Computed values

[DFT (r2SCAN)] RbAgHgSe2 (space group I-4m2, no. 119): ΔE_f = -0.60 eV atom⁻¹
[DFT (PBEsol)] Hf4InGe (space group Cmmm, no. 65): ΔE_f = -0.28 eV atom⁻¹